Q: What does DD-r2SCANH with spin-orbit coupling give for bismuth titanium fluoride (BiTiF7) (P21)?
A: The energy by which the lowest direct gap exceeds the band gap with the DD-r2SCANH functional is 0.07 eV.